{"formula": "elpasolite K2NaScF6", "sg": "Fm-3m", "xc": "DFT-HSE06", "computed Eg (direct) [eV]": 9.32}
{"formula": "Cd2ZnSe2S", "sg": "Cmc21", "xc": "DFT-r2SCAN", "lattice contribution to the thermal conductivity along a at 300 K (Boltzmann transport, r2SCAN functional) [W/m-K]": 5.18, "BTE-calculated b-direction phonon thermal conductivity κph at 300 K in r2SCAN [W/m-K]": 5.65, "lattice thermal conductivity κL in the c direction at 300 K from the phonon BTE with the r2SCAN functional [W/m-K]": 5.68, "Λ at κ_cum/κL = 0.5 (r2SCAN phonon BTE, 300 K) [nm]": 250.0, "isotropic average of the lattice thermal conductivity tensor at 300 K without isotopic disorder (phonon Boltzmann equation, r2SCAN meta-GGA) [W/m-K]": 5.59, "four-phonon (4ph) share of scattering among the phonons responsible for heat transport at 300 K from the Peierls–Boltzmann equation in r2SCAN [%]": 19.5}
{"formula": "Ti3GeN2", "sg": "P6_3/mmc, hexagonal", "xc": "DFT-r2SCAN", "ρ(300 K) for 8 nm × 8 nm wire (r2SCAN, SOC-corrected where applicable) [μΩ-cm]": 56.4, "τ_Drude (300 K, r2SCAN, SOC-corrected where applicable) [fs]": 8.7, "phonon-limited resistivity at 77 K from the Ziman formula (r2SCAN, including any spin-orbit correction) [μΩ-cm]": 3.51, "unscreened free-carrier plasma energy (r2SCAN meta-GGA, any SOC correction included) [eV]": 3.62, "temperature coefficient of the phonon-limited resistivity at 300 K (r2SCAN, with any spin-orbit correction) [% per K]": 0.437, "ρ_max/ρ_min over directions (r2SCAN, SOC-corrected where applicable)": 1.16}
{"formula": "Tb-Pt-Cu compound TbPt2Cu3", "sg": "P6/mmm, hexagonal", "case": "(21-30) facet", "xc": "DFT-r2SCAN", "E_surf [J/m²]": 1.71}
{"formula": "Cu2ZnSiTe4", "sg": "Pmn21", "xc": "HSE06+D3", "net spin moment [Bohr magnetons per atom]": 0.00}
{"formula": "chalcopyrite MgSiP2", "xc": "r²SCAN+rVV10", "phonon thermal conductivity κph in the direction where it is highest, from the Boltzmann equation with r2SCAN at 300 K [W/m-K]": 25.84}
{"formula": "Y4GeN3", "sg": "P6_3/mmc, hexagonal", "xc": "DFT-r2SCAN", "bulk modulus B0 [GPa]": 133}
{"formula": "HgCdSeS", "sg": "I212121", "case": "temperature: 300", "xc": "DFT-r2SCAN", "lattice thermal conductivity κL in the c direction at 300 K from the phonon BTE with the r2SCAN functional [W/m-K]": 0.54}
{"formula": "SrZnAsF", "sg": "P4/nmm, tetragonal", "xc": "Boltzmann equation in r²SCAN", "coherence fraction κC/(κP + κC) at 300 K from r2SCAN BTE calculations [%]": 3.77, "κL,max/κL,min at 300 K (r2SCAN, BTE)": 1.64, "lattice thermal conductivity along the least conductive direction at 300 K (BTE, r2SCAN) [W/m-K]": 2.96, "average phonon broadening relative to mode frequency at 300 K from the BTE with the r2SCAN functional [%]": 2.19, "κl,avg (300 K, phonon BTE, r2SCAN) [W/m-K]": 4.23, "mean phonon thermal conductivity κph at 300 K and 20 nm grain size calculated with the r2SCAN functional [W/m-K]": 2.08}
{"formula": "Ho4BS3", "sg": "Cmmm, orthorhombic", "xc": "isotropic Eliashberg theory in r²SCAN", "superconducting critical temperature Tc from the isotropic Eliashberg equations [K]": 0.0}
{"formula": "Li2Co(CO3)2", "sg": "Fdd2", "xc": "r²SCAN+U", "heat of formation [eV atom⁻¹]": -1.79}
{"formula": "GeTe2", "sg": "P-3m1, trigonal", "xc": "r²SCAN+D4", "modulus of elasticity in shear [GPa]": 10, "modulus of elasticity in tension [GPa]": 28}
{"formula": "Sr-Co-Ga compound SrCoGa4", "sg": "Pmma, orthorhombic", "xc": "DFT-PBEsol", "bulk modulus B0 [GPa]": 67}
{"formula": "Sr3In2P4", "sg": "C2/c", "xc": "DFT-r2SCAN", "phonon thermal conductivity κph in the direction where it is highest, from the Boltzmann equation with r2SCAN at 300 K [W/m-K]": 1.34}
{"formula": "Pd2InAl", "sg": "P4/mmm", "xc": "DFT-r2SCAN", "modulus of elasticity in shear [GPa]": 47, "modulus of elasticity in tension [GPa]": 128}
{"formula": "magnesium manganese fluoride (Mg2MnF6)", "sg": "P4_2/mnm, tetragonal", "case": "temperature: 300", "xc": "Boltzmann equation in r²SCAN+U", "remark": "without scattering by spins", "κl,avg (300 K, phonon BTE, r2SCAN+U) [W/m-K]": 8.96, "lattice thermal conductivity along the least conductive direction at 300 K (r2SCAN+U) [W/m-K]": 8.41, "r2SCAN+U anisotropy ratio (max/min) of the lattice thermal conductivity at 300 K": 1.2}